{"formula": "vanadium chromium boride (VCrB4)", "sg": "No. 191", "xc": "r2SCAN", "minimum B–B interatomic distance [angstrom]": 1.72, "dNN(V–B) [angstrom]": 2.30, "dNN(Cr–B) [angstrom]": 2.31}